| Compound | Space group | expt. | Functional | K0 [GPa] |
|---|---|---|---|---|
| intermetallic Y2Ir3PdGa4 | P-4m2 | - | DFT-r2SCAN | 149 |
| intermetallic Sc3PtAu2In3 | P-62m | - | DFT-r2SCAN | 108 |
| barium copper titanium sulfide BaCuTiS3 | Cmcm | - | DFT-r2SCAN | 68 |
| TiCrLaCaO6 | Pc | - | r²SCAN+U | 191 |
| intermetallic Fe2NiPd | P4/mmm | - | DFT-r2SCAN | 184 |
| lanthanum magnesium iridium germanide La2MgIr3Ge4 | P-4m2 | - | DFT-r2SCAN | 130 |
| CsSn2As3O12 | R-3c | - | DFT-r2SCAN | 100 |
| intermetallic Ta2V3Sn | P6_3/mmc | - | DFT-r2SCAN | 186 |
| NiCoP4O12 | C2/c | - | r²SCAN+U | 72 |
| calcium platinum aluminum silicide Ca2Pt4Al3Si | P-4m2 | - | DFT-r2SCAN | 124 |
| calcium ferrite-type Al2MgO4 | Pnma | bulk modulus 213 GPa (calcium ferrite type, equation-of-state fit, K' fixed to 4) | DFT-r2SCAN | 216 |
| yttrium nickel aluminum germanide Y2Ni3AlGe4 | P-4m2 | - | DFT-r2SCAN | 122 |